{"formula": "Mg2InSbO6", "sg": "R3", "case": "(11-20) surface, ending in O over O and O, from the bulk band edges", "xc": "DFT (r2SCAN)", "VBM depth below vacuum [eV]": 7.97}
{"formula": "(011)-oriented BaAgP₃O₉ surface", "sg": "#19", "case": "terminated by BaO over O, from the bulk band edges", "xc": "hybrid DFT (HSE06)", "VBM depth below vacuum [eV]": 6.46}
{"formula": "(010)-oriented GaAlN₂ surface", "sg": "#26", "case": "terminated by GaN over AlN, from the bulk band edges", "xc": "hybrid DFT (HSE06)", "VBM depth below vacuum [eV]": 6.66}
{"formula": "(201̄)-oriented C₁₄H₁₀HgN₆S₂ surface", "sg": "#15", "case": "terminated by CNS (out of CHNS) over H (out of CH₂), H (out of CH), half a layer of C, half a layer of C, Hg, HN, half a layer of C, half a layer of C, CHNS, C (out of CH), CH (out of CH₂) and 2 N, from the bulk band edges", "xc": "hybrid DFT (HSE06)", "VBM depth below vacuum [eV]": 7.24}
{"formula": "(100)-oriented arsenopyrite-type RuSbS surface", "case": "terminated by S over Ru, from the bulk band edges", "xc": "hybrid DFT (HSE06)", "VBM depth below vacuum [eV]": 5.36}
{"formula": "RbYTe2", "sg": "P63/mmc", "case": "(10-11) surface, ending in half a plane of Y over Rb, from the bulk band edges", "xc": "hybrid DFT (HSE06)", "VBM depth below vacuum [eV]": 4.00}
{"formula": "(111̄)-oriented Mg₂Sn₂AsP₃ surface", "sg": "#5", "case": "terminated by MgSnAsP over MgSnP₂, from the bulk band edges", "xc": "r²SCAN+rVV10", "VBM depth below vacuum [eV]": 5.63}
{"formula": "CaSeO3", "sg": "P21/c", "case": "(10-1) surface, ending in O over O and CaO, from the bulk band edges", "xc": "DFT (r2SCAN)", "VBM depth below vacuum [eV]": 6.90}
{"formula": "(010)-oriented SrCrF₆ surface", "sg": "#12", "case": "terminated by 2 F over SrCrF₂, from the bulk band edges", "xc": "r²SCAN+U", "VBM depth below vacuum [eV]": 8.23}
{"formula": "(101̄1)-oriented Ba₃O₂S surface", "sg": "#164", "case": "terminated by half a layer of Ba over O, Ba and S, from the bulk band edges", "xc": "hybrid DFT (HSE06)", "VBM depth below vacuum [eV]": 3.86}
{"formula": "(001)-oriented As₂Se₂S surface", "sg": "#12", "case": "terminated by As over Se, from the bulk band edges", "xc": "r²SCAN+rVV10", "VBM depth below vacuum [eV]": 4.86}
{"formula": "(010)-oriented Ba₂LaAlSe₅ surface", "sg": "#36", "case": "terminated by LaSe over Se, from the bulk band edges", "xc": "r²SCAN+rVV10", "VBM depth below vacuum [eV]": 5.25}
{"formula": "(110)-oriented clinopyroxene MnGeO₃ surface", "case": "terminated by O over Mn, from the bulk band edges", "xc": "hybrid DFT (HSE06)", "VBM depth below vacuum [eV]": 6.54}
{"formula": "(011̄2)-oriented CrMoF₆ surface", "sg": "#148", "case": "terminated by F over 2 F, from the bulk band edges", "xc": "hybrid DFT (HSE06)", "VBM depth below vacuum [eV]": 8.28}
{"formula": "BaCuP2O7", "sg": "P-1", "case": "(001) surface, ending in CuPO3 over O, from the bulk band edges", "xc": "DFT (r2SCAN)", "VBM depth below vacuum [eV]": 7.44}
{"formula": "(010)-oriented monoclinic β-MoO₃ surface", "case": "terminated by O over half a layer of O and Mo, from the bulk band edges", "xc": "DFT (r2SCAN)", "VBM depth below vacuum [eV]": 8.49, "experiment": "MoO3 (Pnma): ionisation energy = 9.5 eV"}
{"formula": "CdGaSbS", "sg": "R3m", "case": "(01-18) surface, ending in CdS over GaSb, from the bulk band edges", "xc": "hybrid DFT (HSE06)", "VBM depth below vacuum [eV]": 5.16}
{"formula": "(100)-oriented PtSnSe₄ surface", "sg": "#12", "case": "terminated by Se over Se and PtSn, from the bulk band edges", "xc": "hybrid DFT (HSE06)", "VBM depth below vacuum [eV]": 5.59}
{"formula": "AgS2O6F2", "sg": "P21/c", "case": "(100) surface, ending in O over SOF, from the bulk band edges", "xc": "DFT (r2SCAN)", "VBM depth below vacuum [eV]": 8.54}
{"formula": "(100)-oriented K(NH₃)₂NH₂ surface", "sg": "#20", "case": "terminated by 2 H over 2 H, N, 2 H, 2 N, 2 H and 2 K, from the bulk band edges", "xc": "r²SCAN+rVV10", "VBM depth below vacuum [eV]": 4.49}
{"formula": "Zr2N2S", "sg": "P63/mmc", "case": "(0001) surface, ending in half a plane of S over Zr, from the bulk band edges", "xc": "hybrid DFT (HSE06)", "VBM depth below vacuum [eV]": 6.69}
{"formula": "(100)-oriented Ba₂Cu₂Cd₂S₅ surface", "sg": "#12", "case": "terminated by Ba over S, from the bulk band edges", "xc": "hybrid DFT (HSE06)", "VBM depth below vacuum [eV]": 4.39}
{"formula": "(110)-oriented (NH₄)₃Ga₂(PO₄)₃ surface", "sg": "#15", "case": "terminated by HO over HO and N₂H₂P, from the bulk band edges", "xc": "DFT (r2SCAN)", "VBM depth below vacuum [eV]": 6.68}
{"formula": "(010)-oriented Rb₂AgAsS₄ surface", "sg": "#2", "case": "terminated by Rb over S, from the bulk band edges", "xc": "hybrid DFT (HSE06)", "VBM depth below vacuum [eV]": 4.60}
{"formula": "(101̄1)-oriented CsPb(CO₃)F surface", "sg": "#187", "case": "terminated by 2 O over C, from the bulk band edges", "xc": "DFT (r2SCAN)", "VBM depth below vacuum [eV]": 5.58}
{"formula": "hexagonal BaAl2O4", "sg": "P63", "case": "(10-10) surface, ending in O over 2 Al, from the bulk band edges", "xc": "DFT (r2SCAN)", "VBM depth below vacuum [eV]": 6.92}
{"formula": "(001)-oriented RbSn₂Br₅ surface", "sg": "#140", "case": "terminated by half a layer of Rb over 2 Br, from the bulk band edges", "xc": "hybrid DFT (HSE06)", "VBM depth below vacuum [eV]": 5.36}
{"formula": "(011̄8)-oriented Pb₂O₃ surface", "sg": "#148", "case": "terminated by half a layer of O over Pb, half a layer of O and Pb, from the bulk band edges", "xc": "hybrid DFT (HSE06)", "VBM depth below vacuum [eV]": 6.10}
{"formula": "(100)-oriented MgTa₂N₄ surface", "sg": "#63", "case": "terminated by 0.5 N (out of MgTa₂N₄) over MgTa₂N₃.₅ (out of MgTa₂N₄) and MgTa₂N₄, from the bulk band edges", "xc": "hybrid DFT (HSE06)", "VBM depth below vacuum [eV]": 6.68}
{"formula": "(112)-oriented Ag₂CuPS₄ surface", "sg": "#82", "case": "terminated by S over 2 S, from the bulk band edges", "xc": "hybrid DFT (HSE06)", "VBM depth below vacuum [eV]": 6.43}
{"formula": "Zr2Pt2GaBi", "sg": "I-42d", "case": "(101) surface, ending in Pt over ZrBi, from the bulk band edges", "xc": "DFT (r2SCAN)", "VBM depth below vacuum [eV]": 4.43}
{"formula": "(110)-oriented CuMg₂InS₄ surface", "sg": "#121", "case": "terminated by S over 2 Mg, from the bulk band edges", "xc": "DFT (r2SCAN)", "VBM depth below vacuum [eV]": 5.37}